Calculations on the gas-phase dissociative electron attachment e⁻ + B2Br4 → BBr2BBr + Br⁻ (parent molecule: diboron tetrabromide) with B2GP-PLYP-D3(BJ)//ωB97X-D3(BJ) (remark: not checked against measurements) yield a thermochemical threshold E_th(0 K) of 0.65 eV.